| Compound | Symmetry | Functional | Hole effective mass m_h* in the (001) plane [m0] | Hole eff. mass (c direction) [m0] |
|---|---|---|---|---|
| Sm6RuO12 | R-3 | r²SCAN | 3.9 | 4.7 |